compound & system & theory & remark & result \\
\hline
Si(111), with one H on each top Si atom & etch step (*Si)Ge(OH)3 + HCl(g) → *SiH + GeCl(OH)3(g) (HCl breaking the last Ge-Si back bond), 1.15 nm² cell & r2SCAN+rVV10 & not checked against measurements & E$_{ads}$ = E(surface + reactant) − E(surface) − E(reactant) -0.46 eV; E(separated products) − E(separated reactants) -0.11 eV; energy of the adsorbed products relative to the separated reactants -0.40 eV; desorption energy E$_{des}$ of the volatile product 0.29 eV \\
a-SiO$_{2}$ with 4.1 OH/nm² & etch step (*O)3Si(OH) + HF(g) → (*O)3SiF + H2O(g) (HF replacing OH), at one SiO₄ unit with initial-state Si–O distances of 1.59, 1.61, 1.64 and 1.65 Å, lateral cell area 1.45 nm² & r2SCAN+rVV10 & not checked against measurements; one patch of a glass that a learned potential made; one site of one small amorphous model; the surface is metastable, as it has a lower form & E$_{ads}$ of the reactant prior to reaction (more negative = stronger binding) -0.74 eV; E$_{rxn}$, isolated reactants to isolated products -0.16 eV; minimum ΔE$_{rxn}$ over the sites sampled (separated reactants → separated products) -0.30 eV; reaction energy before product desorption, relative to the separated reactants -0.87 eV; desorption energy of the volatile product 0.71 eV \\
otherwise H-covered Si(110) & reaction SiH4(g) → SiH3* + H* (dissociative adsorption) at two bonded surface atoms (bare Ge and bare Ge), 1.25 nm² cell & RPBE//r2SCAN+rVV10 & not checked against measurements & adsorption energy before reaction, E(adsorbed) − E(separated) 0.18 eV; energy of reaction, from isolated reactants to product -0.93 eV \\